Within BEEF-vdW, TaCoGe (P4/nmm) is found to have a DOS near EF (about ±0.2 eV) of 0.438 states/eV per atom. ScNi2Si2 (I4/mmm) was studied in SevenNet-l3i5 (machine-learned potential) (remark: without LO-TO splitting), where its maximum zone-center phonon frequency (no LO-TO splitting) equals 466 1/cm. Within N12, RhPtAl2 (Cmmm) is found to have a lowest zone-centre optic mode frequency (negative when imaginary) of 70.35 1/cm. alpha-Ga4GeO8 was studied in DFT-r2SCAN, where its static relative permittivity equals 10.